nitrogen at the Σ5 (001) twist grain boundary in face-centered cubic iridium, one solute per 0.74 nm² of boundary area by PBEsol (remark: only its sign in r2SCAN was checked against measurements) → Rice-Wang strengthening energy per solute atom (positive = strengthening, negative = embrittling), solute left at its as-cleaved site -1.34 eV
bare tetragonal SrTiO$_{3}$(001), TiO$_{2}$-ended, after 7.4 O per nm² were each replaced by 2 Cl, removal of one surface atom as SrCl2(g), periodic surface cell, 1.21 nm² in area by rev-vdW-DF2//r²SCAN+rVV10 (remark: not checked against measurements; a rebuilt layer, which a real surface needn't reach; an upper bound) → energy cost of removal at the easiest site found, with any ligands abstracted from the surface 3.08 eV
hydroxylated (101) surface of α-cristobalite SiO$_{2}$ with 4.9 single silanol groups nm⁻², etch step (*O)3SiF + HF(g) + NH3(g) → (*O)2SiF2 + *OH + NH3(g) (HF breaking the Si-O back bond, with NH3 as the proton's relay), periodic surface cell, 1.63 nm² in area by RPBE//r²SCAN+rVV10 (remark: not checked against measurements) → ΔE (separated reactants → separated products) 0.43 eV, energy of reaction at the most favorable site found, from isolated reactants to desorbed products -0.07 eV, reaction energy with products still adsorbed, relative to the separated reactants 0.28 eV
Si0.5Ge0.5(100)-(2×1), with one Cl on each dimer atom, surface Si atom (bonded to Ge and Si, and to 2 O of the adsorbate; 2.9 Å below the adsorbate-free surface's top heavy atom) beside reacted O3 (split into 2 × O (on Si) and O (on Ge and Si)), coverage 0.82 per nm² by r²SCAN+rVV10 (remark: one random arrangement of the alloy; other products may be lower) → d_Si-Ge 2.33 Å, bond length d(Si-Si) 2.38 Å, shortest surface–adsorbate Si–O distance 1.62 Å, longest Si–O bond length to the adsorbate 1.63 Å
rutile SnO2 (space group P42/mnm), Ga on Sn's site next to N on O's site, charge +4, C1 symmetry, local vibrational mode: the 2nd highest of 4 found about its light atoms, an asymmetric O-N-O stretch by PBEsol at r²SCAN's lattice (remark: its lab check passed, but had no case like this) → harmonic frequency 1159 1/cm
In-Ga-Zn oxide (amorphous, 1:3:6 metal atomic ratio), In atom (bonded to 6 O; to 5 O without the defect; 2.98 Å from the defect) at interstitial H (charge -1; as a hydroxyl; nearest metals Zn at 2.3 Å, Zn at 2.4 Å, Ga at 2.6 Å, Zn at 2.6 Å and In at 3.0 Å) by r2SCAN (remark: such values missed their lab check, which had only other elements; a learned potential made the glass; metals trap two of the electrons, and in HSE06 such forms are almost never as stable as charge +1; includes a lasting rearrangement of the glass; the sign means little, as η is near 1) → quadrupole coupling constant C_Q of ¹¹⁵In 258 MHz, quadrupolar asymmetry parameter η$_{Q}$ 0.99
reaction CH$_{3}$CH(CH$_{3}$)OH* → CH$_{3}$CH(CH$_{2}$)OH* + H* on Ru(0001) precovered with 1.3 COD per nm², 1.59 nm² cell, cod: 1,5-cyclooctadiene by optB88-vdW//rev-vdW-DF2 (remark: the same calculation in rev-vdW-DF2 missed its lab check on clean surfaces' barriers; any barrier to entering the layer is left out) → transition-state energy referenced to the vapor-phase reactant 0.04 eV
Ti(0001) with one Ti atom 4.5 Å below the surface replaced by Sn by RPBE on rescaled rev-vdW-DF2 geometries (remark: the same calculation in rev-vdW-DF2 missed its lab check on pure metals; magnetic, but relaxed without spin) → energy to substitute tin for titanium, with solid α-tin and solid titanium as reservoirs -0.93 eV
trisilylamine adsorbed on hydroxylated β-Ga2O3(010), with 5.8 terminal OH and 5.8 bridging OH per nm², molecular adsorption, coverage 0.73 nm⁻² by r²SCAN+rVV10 → slab deformation energy 0.04 eV, ΔE$_{def}$ of the adsorbate 0.08 eV, adsorbate-surface interaction energy E$_{int}$ at the adsorbed geometry -0.90 eV, nonlocal correlation contribution to the adsorption energy (dispersion) -0.46 eV
In-Ga-Zn oxide (amorphous, 1:4:1 metal atomic ratio), Ga atom (bonded to 4 O and 1 H; to 4 O without the defect; 1.68 Å from the defect) at an O vacancy holding one H (charge +1; as H on metal; the missing O was bonded to 2 Ga and 1 Zn; nearest metals Zn at 1.6 Å, Ga at 1.7 Å, Ga at 3.1 Å, Ga at 3.1 Å and Ga at 3.3 Å) by HSE06 on r²SCAN geometries (remark: such values missed their lab check; a learned potential made the glass) → ⁷¹Ga C_Q 11.8 MHz
BH2 adsorbed on Mo(110) precovered with 2.7 N(CH3)2 per nm², 1.12 nm² cell by rev-vdW-DF2 → minimum bond length from adsorbed-species boron to surface molybdenum 2.15 Å, minimum bond length from adsorbed-species hydrogen to surface molybdenum 2.09 Å, intra-adsorbate B–H bond length 1.25 Å
organosilicate glass (SiCOH) with CH2 as a quarter of its bridges (modelled as Si32C16O48H32), reaction Si-C + HBr → Si-Br + H-C of one molecule with one Si-C bond, at one 1.87 Å bond picked for a low transition state, with the attacked Si bonded to 2 O and 2 C, and the leaving C to 2 H and 2 Si at angles of 109°, 110° and 111° to the bond by r²SCAN+rVV10 (remark: the glass is a bond-switching model) → ΔE$_{ZPE}$ (free gas + empty glass → pre-reactive complex) 0.05 eV, ZPE-corrected minus uncorrected reaction energy (both measured from the free gas and the empty glass) 0.17 eV